Simulation summary

According to r²SCAN (our DFT code, on a learned potential's structure, coarse mesh), a Σ = 3 (111) boundary in elemental copper has a grain boundary formation energy of 0.0359 J/m². According to LDA (VASP, on a learned potential's structure), an intergranular boundary parallel to (11-24) in Ru has a grain boundary formation energy of 2.21 J/m².